formula; case; theory; remark; result
freestanding (001)-oriented Hf₀.₅Zr₀.₅O₂ thin film 4 cation layers thick, cut from the ferroelectric orthorhombic Pca2_1 phase; polar c axis, layer-by-layer Hf/Zr ordering, coverage of 2 H₂O on each face with 1 H⁺ relocated from the positive to the negative face, both per 26 Å²; one-shot HSE06 on r2SCAN+rVV10 orbitals and geometries; "not checked against measurements; sensitive to the arrangement of H; the k-mesh can miss a band edge"; "electron affinity of the P+ face measured from the bulk EC 1.00 eV; electron affinity χ of the negatively poled surface, referenced to the bulk conduction band minimum 0.58 eV"
a free-standing (-101) film of 8 cation layers cut from monoclinic (P21/c) ZrO2; with 2 H2O taken up on each face per 35 Å² cell; r2SCAN+rVV10; "not checked against measurements; sensitive to the arrangement of H; the k-mesh can miss a band edge"; electron affinity from the bulk CBM, averaged over both surfaces 2.44 eV
freestanding (001)-oriented HfO₂ thin film 8 cation layers thick, cut from the ferroelectric orthorhombic Pca2_1 phase; P along c, 1 F⁻ adsorbed on the P+ surface and 1 F substituting for O on the P− surface per 26 Å²; r2SCAN+rVV10; "not checked against measurements; the k-mesh can miss a band edge"; "electron affinity of the P+ face measured from the bulk EC 1.84 eV; electron affinity χ of the negatively poled surface, referenced to the bulk conduction band minimum 2.61 eV"